Simulation summary

Sc<sub>4</sub>SeTe<sub>2</sub> (space group R-3m) was studied in GGA-PBEsol, where its cell parameter a equals 3.822 Å, its lattice parameter c equals 39.01 Å, its crystallographic density D<sub>x</sub> equals 5.187 g cm⁻³, its mean NN distance equals 2.810 Å, its shortest Se nearest-neighbour distance equals 2.679 Å and its longest Se–X distance (X = first-shell neighbor) equals 2.679 Å.
Within r²SCAN, CuAu-type IrNb is found to have a density of states N(E) averaged over approximately E<sub>F</sub> ± 0.2 eV of 0.756 states/eV per atom, an average electron speed at the Fermi level of 6.541 10⁵ m/s, a Voigt–Reuss–Hill shear modulus of 109.2 GPa, a polycrystalline Young's modulus (Hill) of 289.5 GPa, an elastic constant C<sub>11</sub> of 449.1 GPa and an elastic constant C<sub>12</sub> of 154.9 GPa. Experimentally, IrNb (P4/mmm) has a Young's modulus of 268 GPa (L1_0).
InSe<sub>2</sub> (space group P1) was studied in AM05, where its calculated VBM–CBM gap equals 0.5 eV.
Within evGW0@PBEsol, NaF<sub>5</sub> (space group I4<sub>1</sub>/amd) (at 20 gigapascals) is found to have a calculated VBM–CBM gap of 1.6 eV.
CuRu<sub>8</sub> (space group I4/mmm) was studied in r²SCAN, where its density of states N(E) averaged over approximately E<sub>F</sub> ± 0.2 eV equals 0.856 states/eV per atom, its Voigt–Reuss–Hill shear modulus equals 172.6 GPa, its polycrystalline Young's modulus (Hill) equals 434.6 GPa, its elastic constant C<sub>11</sub> equals 535.0 GPa, its elastic constant C<sub>12</sub> equals 153.8 GPa and its elastic constant C<sub>13</sub> equals 211.4 GPa.
InCu<sub>6</sub>Pt (space group P-6m2) (at 10 gigapascals) was studied in r²SCAN, where its atomic volume equals 12 Å^3/atom.
Within GGA-PBEsol, FeV<sub>2</sub> (space group P-3m1) is found to have a density of states N(E) averaged over approximately E<sub>F</sub> ± 0.2 eV of 1.032 states/eV per atom and an average electron speed at the Fermi level of 2.980 10⁵ m/s.
SnTe (space group I4/mmm) was studied in r²SCAN, where its cell parameter a equals 4.527 Å, its lattice parameter c equals 13.37 Å, its crystallographic density D<sub>x</sub> equals 5.970 g cm⁻³, its mean NN distance equals 2.918 Å and its minimum nearest-neighbour distance for Sn equals 2.918 Å. Experimentally, SnTe (Fm-3m) has a density of 6.45 g/cm³ (298 K).